First-principles data

At the DFT (r2SCAN) level, La$_2$Al$_2$TeSe$_3$ (space group Pm, no. 6) shows a calculated direct gap E$_g$,dir of 0.830 eV.

According to B1WC, Pb$_5$S$_4$Se (space group C2/m, no. 12) has a calculated direct gap E$_g$,dir of 0.920 eV.

According to hybrid DFT (HSE06), rutile SnO$_2$ (-3.6% biaxial strain in the (100) plane) has a calculated direct gap E$_g$,dir of 3.445 eV, a strain energy E$_s$ of 30.08 meV atom⁻¹ and an average in-plane stress (σ$_{xx}$ + σ$_{yy}$)/2 (tensile > 0) of -11.16 GPa. When unstrained SnO2 (rutile, P42/mnm) is measured, the band gap is 3.5 eV.

According to evGW0@PBEsol, Al2B3N5 (space group R3m) (at 5 GPa) has a calculated direct gap E$_g$,dir of 5.345 eV.

At the hybrid DFT (HSE06) level, half-Heusler TiPtGe (space group F-43m) (+2% uniaxial strain along [111]) shows a calculated direct gap E$_g$,dir of 2.473 eV.

According to DFT (r2SCAN), Y$_2$SSe$_2$ (space group Immm, no. 71) (-1.5% biaxial strain in the (100) plane) has a calculated direct gap E$_g$,dir of 1.949 eV.

According to DFT (LDA), BeCd$_3$TeS$_3$ (space group R3m, no. 160) has a calculated direct gap E$_g$,dir of 0.976 eV.

According to hybrid DFT (HSE06), Pb$_3$SnSTe$_3$ (space group R3m, no. 160) (-1% uniaxial strain along [0001]) has a calculated direct gap E$_g$,dir of 0.773 eV, a strain energy E$_s$ of 0.293 meV atom⁻¹ and a uniaxial stress σ (positive in tension) of -0.328 GPa.